First-principles data

- magnesium boron nitride (Mg3BN3) (No. 123), -2.4% uniaxial strain parallel to [110]: MS1 calculated energy gap 0.70 eV